Computed values

We ran r²SCAN+rVV10 on a Cl atom (bonded to Si, and to Ti of the surface; Cl-Si 2.24 Å, Cl-surface Ti 2.62 Å; one of 2 alike) of intact adsorbed Si2Cl6 on clean TiN(100) (at a coverage of 0.86/nm²) (remark: partly dissociated, with a bond stretched by over 18%) and found that its height relative to the topmost heavy atom of the surface before adsorption is 2.5 Å.
We ran r²SCAN+rVV10 on a Hf atom (in C9H24HfN3; bonded to 3 N, H and 2 C, and to N of the surface) of the adsorbed product of the step Hf(NEtMe)4 → Hf(NEtMe)3* + NEtMe* on bare β-Si3N4(0001) (coverage 0.67 per nm²) (remark: the surface is metastable, as it has a lower form; the product may have lower forms) and found that its height relative to the topmost heavy atom of the surface before adsorption is 1.7 Å.
We ran r²SCAN+rVV10 on a Cl atom (bonded to Al of the surface; Cl-surface Al 2.13 Å) of reacted SiH2Cl2 (split into SiH2 (on O) and 2 × Cl (on Al)) on bare α-Al2O3(0001) (coverage 0.73 per nm²) (remark: other products may be lower) and found that its height relative to the topmost heavy atom of the surface before adsorption is 2.7 Å.
We ran r²SCAN+rVV10 on a Cl atom (in CHCl3MoO2; bonded to Mo; Cl-Mo 2.26 Å) of the adsorbed product of the step O-MoCl4* + HCOOH → O-MoCl3(O2CH)* + HCl (earlier: MoCl5 binds at O-H and loses Cl as HCl) on α-cristobalite SiO$_2$ (101) with silanol number α$_{OH}$ = 4.9 nm⁻² (single silanols) (at a coverage of 0.61/nm²) (remark: the product may have lower forms) and found that its height relative to the topmost heavy atom of the surface before adsorption is 2.2 Å.